{"compound": "triclinic Ag₃FeF₈", "space_group": "No. 1", "method": "r2SCAN+U shifted to the HSE06 gap", "RI (long-wavelength limit)": 2.48, "high-frequency dielectric constant ε_∞": 6.14, "589 nm refractive index": 0.99, "long-wavelength birefringence": 1.126, "birefringence value (Δn) at λ = 589 nm": 1.070, "absorption threshold for vertical transitions at α = 1 μm⁻¹ [eV]": 1.07}
{"compound": "rhombohedral Tl₂Pb(TeO₃)₂", "space_group": "No. 166", "method": "r2SCAN+rVV10 shifted to the HSE06 gap", "RI (long-wavelength limit)": 2.21, "high-frequency dielectric constant ε_∞": 4.88, "589 nm refractive index": 2.32, "long-wavelength birefringence": 0.053, "birefringence value (Δn) at λ = 589 nm": 0.034, "Abbe number V_d": 14}
{"compound": "SrSiN2", "space_group": "Pna21", "method": "r2SCAN shifted to the HSE06 gap", "RI (long-wavelength limit)": 2.10, "high-frequency dielectric constant ε_∞": 4.41, "589 nm refractive index": 2.15, "long-wavelength birefringence": 0.027, "birefringence value (Δn) at λ = 589 nm": 0.033, "Abbe number V_d": 29}
{"compound": "cubic zinc oxide (ZnO)", "space_group": "No. 223", "method": "r2SCAN shifted to the HSE06 gap", "RI (long-wavelength limit)": 1.80, "high-frequency dielectric constant ε_∞": 3.25, "589 nm refractive index": 1.89, "absorption threshold for vertical transitions at α = 1 μm⁻¹ [eV]": 2.70, "calculated absorption threshold measured from the band-gap energy [eV]": 0.00, "absorption threshold for vertical transitions at α = 10 μm⁻¹ [eV]": 3.47, "measured": "ZnO (2H, P63mc): electronic permittivity = 3.72; ZnO (P63mc): refractive index = 2 (visible)"}